PBE0-D3(BJ)//ωB97X-D3(BJ) gives gaseous OsI3 (name: osmium triiodide) (remark: not checked against measurements; probably a little low, as the bonds to iodine come out too short) a vertical electron affinity (VEA) of 2.68 eV and a vertical photodetachment energy of the anion of 3.43 eV. CCSD(T)//ωB97X-D3(BJ) predicts that gaseous SiOBr2 (name: dibromooxosilicon) (remark: not checked against measurements) has a vertical electron affinity (VEA) of 0.56 eV, an adiabatic electron affinity (EA_a) of 1.96 eV and a vertical photodetachment energy of the anion of 3.09 eV. CCSD(T)//ωB97X-D3(BJ) predicts that gaseous Ta(NtBu)H (name: (tert-butylimido)hydridotantalum) (remark: not checked against measurements; a ground state's spin is unsure; lacks the spin-orbit correction; spin-contaminated) has a vertical electron affinity (VEA) of 0.92 eV and an adiabatic electron affinity (EA_a) of 1.03 eV. ωB97M-V//ωB97X-D3(BJ) gives gaseous CoI(CO) (name: carbonyliodocobalt) (remark: not checked against measurements; spin-contaminated; probably a little low, as the bonds to iodine come out too short) a vertical electron affinity (VEA) of 1.45 eV and a vertical photodetachment energy of the anion of 1.99 eV. B2GP-PLYP-D3(BJ)//ωB97X-D3(BJ) gives gaseous Cu(O2CH) (name: (formato)copper) (remark: not checked against measurements) a vertical electron affinity (VEA) of 0.89 eV, an adiabatic electron affinity (AEA) for forming the rearranged anion of 1.22 eV and an E(neutral) − E(anion) at the rearranged anion geometry of 1.61 eV. CCSD(T)//ωB97X-D3(BJ) gives gaseous CrO2F2 (name: difluorodioxochromium) (remark: not checked against measurements; a large triples correction) a vertical electron affinity (VEA) of 2.54 eV, an adiabatic electron affinity (EA_a) of 3.31 eV and a vertical photodetachment energy of the anion of 3.64 eV. CCSD(T)//ωB97X-D3(BJ) gives gaseous TiI4 (name: titanium tetraiodide) (remark: not checked against measurements; a large triples correction; probably a little low, as the bonds to iodine come out too short) a vertical electron affinity (VEA) of 2.35 eV and a vertical photodetachment energy of the anion of 2.87 eV. r2SCAN-D4//ωB97X-D3(BJ) gives gaseous LuBr (name: lutetium monobromide) (remark: not checked against measurements; includes a large, rough spin-orbit shift) a vertical electron affinity (VEA) of 0.59 eV. ωB97M-V//ωB97X-D3(BJ) gives gaseous ZrF4(OH2) (name: aquatetrafluorozirconium) (remark: not checked against measurements) a vertical electron affinity (VEA) of 0.02 eV, an adiabatic EA (anion relaxes to weakly associated fragments) of 0.31 eV and an anion VDE (anion is a weakly bound complex of fragments) of 2.34 eV. B2GP-PLYP-D3(BJ)//ωB97X-D3(BJ) predicts that gaseous IrHF (name: fluorohydridoiridium) (remark: not checked against measurements; a ground state's spin is unsure; not a one-electron transition, so may not be a spectrum's first strong band) has a vertical electron affinity (VEA) of 1.63 eV. ωB97M-V//ωB97X-D3(BJ) predicts that gaseous CrOBr2 (name: dibromooxochromium) (remark: not checked against measurements) has a vertical electron affinity (VEA) of 2.75 eV and an adiabatic electron affinity (EA_a) of 3.19 eV. r2SCAN-D4//ωB97X-D3(BJ) gives gaseous SbH2I (name: dihydridoiodoantimony) (remark: not checked against measurements; probably a little low, as the bonds to iodine come out too short) a vertical electron affinity (VEA) of 0.45 eV and a vertical photodetachment energy of the anion of 2.02 eV. CCSD(T)//ωB97X-D3(BJ) predicts that gaseous AgF2 (name: silver difluoride) (remark: not checked against measurements) has a vertical electron affinity (VEA) of 4.44 eV, an adiabatic electron affinity (EA_a) of 4.62 eV and a vertical photodetachment energy of the anion of 4.99 eV. B2GP-PLYP-D3(BJ)//ωB97X-D3(BJ) predicts that gaseous IrOCl2 (name: dichlorooxoiridium) (remark: not checked against measurements; includes a large, rough spin-orbit shift; spin-contaminated) has a vertical electron affinity (VEA) of 2.35 eV. r2SCAN-D4//ωB97X-D3(BJ) gives gaseous MnOF2 (name: difluorooxomanganese) (remark: not checked against measurements; the double hybrid and the other functionals disagree) a vertical electron affinity (VEA) of 1.66 eV. ωB97M-V//ωB97X-D3(BJ) gives gaseous Mn(MeCp) (name: (methylcyclopentadienyl)manganese) (remark: not checked against measurements) a vertical electron affinity (VEA) of 0.61 eV, an adiabatic electron affinity (EA_a) of 0.76 eV and a vertical photodetachment energy of the anion of 1.39 eV.